crystal	symmetry	system	functional	remark	result
Cu$_{6}$ZnO$_{8}$	Fm-3m	Al$_{Zn}$ defect, sublattice concentration 1/4	DFT-r2SCAN	-	lattice constant a 8.988 Å; mean distance from the doped site to its 8 nearest neighbours 2.112 Å; change in volume per atom -0.466 %
Sc$_{5}$SbSe$_{4}$	C2/m	Te$_{Se}$ defect (site 1 of 2), sublattice concentration 1/12	DFT-r2SCAN	-	substitution energy 1.04 eV
CsKTl$_{2}$Se$_{4}$	I422	-	PET-MAD-S 1.6 (machine-learned potential)	-	volume 32.6 Å³/atom
TaSn2	P6222	(0001) surface, 12.3 Å film	DFT (LDA)	doubtful: it includes the strain energy of another functional's geometry	surface energy 1.53 J/m2
SrZrO3	C2/c	(001) surface, 11.1 Å film	DFT-HSE06	-	ionization energy 6.17 eV
(100)-oriented RbO$_{4}$Br surface	Pnma	thickness t = 14.1 Å	MGGAC	-	ionization energy 7.52 eV
(110)-oriented MnFe$_{4}$Ni$_{5}$ surface	P4/m	thickness t = 11.7 Å	DFT-r2SCAN	-	density of states within about 0.2 eV of the Fermi level 0.599 states/eV per atom; spin polarisation near the Fermi level -52.14 %; largest spin moment on one atom 3.668 μB
TaNi$_{5}$	Cmmm	-	DFT-r2SCAN	-	lattice constant a 3.596 Å; lattice constant b 10.61 Å; lattice constant c 3.615 Å; density 11.43 g/cm³; mean distance to the nearest neighbour 2.493 Å; shortest distance between two atoms 2.458 Å
DyNiIn2	Cmcm	(001) surface, 3.7 Å film	DFT-r2SCAN	-	work function 3.91 eV
CoNiPtSi3	Pm	-	DFT-PBEsol	-	calculated band gap 0.00 eV
rock-salt ScAs	Fm-3m	(001) surface, 8.1 Å film	DFT-PBEsol	-	work function 4.20 eV
Hg2SeTe	Pmn21	(100) surface, 4.5 Å film	DFT-PBEsol	-	electron affinity 3.95 eV
ScNi$_{5}$Ga$_{7}$	C2	neutral Sc$_{Ga}$ defect (next to 5 Ga, 5 Ni and 2 Sc), 26-atom cell, chemical potentials of the pure elements	OFR2	doubtful: it includes the strain energy of another functional's geometry	formation energy 0.11 eV
In$_{5}$AlN$_{5}$As	P1	neutral V$_{In}$ defect (site 1 of 5), supercell of 24 atoms	DFT (LDA)	doubtful: a missing or small moment may come from starting with too little spin, or none	density of states within about 0.4 eV of the Fermi level 0.238 states/eV per atom
(010)-oriented Zr$_{2}$TiN surface	Immm	thickness t = 4.1 Å	DFT-r2SCAN	-	density of states within about 0.2 eV of the Fermi level 0.649 states/eV per atom
(11-20)-oriented Pt$_{3}$Ni$_{5}$ surface	R3m	thickness t = 5.3 Å	DFT-r2SCAN	-	density of states within about 0.2 eV of the Fermi level 0.779 states/eV per atom; spin polarisation near the Fermi level -46.11 %; largest spin moment on one atom 1.233 μB